| compound | space group | method | E_f [eV atom⁻¹] |
|---|---|---|---|
| HgTe2Zr | R-3m | PET-OMAD-S (machine-learned potential) | -0.6 |
| Cs4Pb3Sb4Sn | P3m1 | HSE | -0.4 |
| ordered NaCd0.5Zn1.5Al0.5Ga0.5S4 | P1 | optPBE-vdW | -1.0 |
| Cd3S2Sb3Sc3Se | Cm | HSE | -0.8 |